r²SCAN, for its lowest face gives B2 FeCo (Pm-3m) a surface energy of 2.67 J/m² and a work function of 4.92 eV.